Calculated properties

Crystal	Case	Theory	Remark	Result
surface reaction CH$_2$C* → CHC* + H* on the Ni-terminated δ-Ni$_2$Si(100) surface (axes b < a < c)	-	harmonic transition-state theory on RPBE//rev-vdW-DF2	-	log10 of the rate constant of the forward reaction in s⁻¹ at 200 °C 2.7; log10 of the rate constant of the forward reaction in s⁻¹ at 300 °C 4.7; log10 of the rate constant of the forward reaction in s⁻¹ at 400 °C 6.1; log10 k$_b$ (s⁻¹ per site, unit coverages) at 300 °C 7.8
WBr5 adsorbed on Si-terminated tetragonal WSi2(112)	-	RPBE//rev-vdW-DF2	the same calculation in rev-vdW-DF2 missed its lab check on binding energies	harmonic Gibbs free energy of adsorption at 10 Pa and 200 °C -0.28 eV; harmonic Gibbs free energy of adsorption at 10 Pa and 300 °C 0.01 eV; harmonic Gibbs free energy of adsorption at 10 Pa and 400 °C 0.30 eV
the gas-phase ion-pair formation e⁻ + iPr-fmd → (CH3)2CHNCHN⁻ + iPr⁺ + e⁻	parent molecule: the neutral radical of the N,N'-diisopropylformamidinato ligand	B2GP-PLYP-D3(BJ)//ωB97X-D3(BJ)	not checked against measurements	thermochemical threshold at 0 K 8.54 eV
GaN (wurtzite), Sc content 50% of all cation sites, adjacent basal planes filled in turn by Sc	mechanically free, Ga$_{24}$Sc$_{24}$N$_{48}$ cell, homogeneous polarity inversion along the layered hexagonal pathway	LDA	not checked against measurements	energy barrier to polarisation reversal, ΔE$_b$ 82.5 meV per formula unit; energy difference between the reversed and initial states at fixed dopant positions 0.0 meV per formula unit
low-density amorphous InGaZnO$_4$ (5.24 g/cm³)	In atom (with a share of the trapped electrons; neighbours O at 2.15, 2.18, 2.31 and 2.35 Å; nearest metal Zn at 2.64 Å; 2.8 Å from the defect) at interstitial H (charge -1; as a hydroxyl; nearest metals Ga at 2.5 Å, In at 2.8 Å, Zn at 3.1 Å, Ga at 3.2 Å and Zn at 5.4 Å)	r²SCAN	a learned potential made the glass; it may ionize in a larger cell; metals trap two of the electrons, and in HSE06 such forms are almost never as stable as charge +1; includes a lasting rearrangement of the glass	increase in s-electron count within the atomic sphere relative to the same atom without the defect 0.18
Ag_3 cluster on the clean NiAl(110) surface	lowest-lying isomer found, unreacted with the support	RPBE	the same calculation in r2SCAN+rVV10 missed its lab check	per-atom dissociation energy of the supported cluster into isolated adatoms 0.02 eV; detachment energy of one atom to an isolated adatom 0.04 eV; formation energy per atom with respect to bulk metal 0.03 eV; average binding energy per atom of the supported cluster, free-atom reference (positive = bound) 1.99 eV
SiHCl$_3$ adsorbed on the Rh(211) surface	-	detailed balance with unit sticking on r2SCAN+rVV10//rev-vdW-DF2	the same calculation in rev-vdW-DF2 missed its lab check on binding energies; some starts fell apart, so it may be short-lived; the slab's lower magnetic state isn't used	log₁₀ of the desorption rate coefficient in s⁻¹ at 200 °C 4.4; log₁₀ of the desorption rate coefficient in s⁻¹ at 300 °C 6.4; log₁₀ of the desorption rate coefficient in s⁻¹ at 400 °C 7.7
aqueous conversion of [MoO2(C2H4NO2)(OH)(H2O)] (distorted octahedral, singlet, ligand bound by 1 amine N and 1 carboxyl O) to [MoO3(C2H5NO2)] (tetrahedral, singlet, ligand bound by 1 carboxyl O, protonated at amine N)	balanced by liquid water; ligand, in any protonation state: glycinate	ωB97M-V/SMD//B3LYP-D4 with no outer waters	not checked against measurements	ΔG°(25 °C) 3.4 kJ mol⁻¹